Simulation summary

When lithium gallium diselenide (LiGaSe$_2$) (space group I-42d) is calculated with DFT-r2SCAN, the density is 4.17 g/cm³, the energy above competing phases is -83 meV/atom and the cohesive energy is 3.43 eV/atom. As measured, LiGaSe2 (Pna21) has a density of 4.24 g/cm³ (single crystal, calculated from X-ray cell).